Simulation summary

CaSnSeS (R3m)
functional: HSE06 with spin-orbit coupling
theoretical electronic band gap: 1.56 eV

SnTh₂O₅ (No. 129)
functional: DFT-HSE06
theoretical electronic band gap: 2.77 eV

CrGaO₃ (No. 148)
functional: DFT-HSE06
theoretical electronic band gap: 5.10 eV

BiZnTi₂ (No. 123)
functional: DFT-r2SCAN
theoretical electronic band gap: 0.00 eV